DFT results

Task: estimate the DFT (r2SCAN) result for Cr₂AuSe₄ [No. 227].
Answer: D(E) averaged from about 0.4 eV below to about 0.4 eV above EF 0.338 states/eV per atom, DOS spin polarization near EF 36.90 %, shear modulus (VRH average) 19.36 GPa, Hill-averaged Young's modulus 53.74 GPa, second-order elastic constant C11 99.06 GPa and second-order elastic constant C12 70.55 GPa